DFT results

With hybrid DFT (HSE06), we obtain for extra O atom at an interstitial site near the amorphous Al2O3/amorphous In3GaZn2O8 interface (interface 2, 7.3 Å into a-In3GaZn2O8, bonds to 1 In + 1 O + 1 Zn (q = +2) and to 2 In + 2 Zn (q = -2)) (remark: one site in one model; this method missed its lab check) an isotropic O-17 hyperfine coupling of the atom with the most spin (charge state +1) of -55.2 MHz.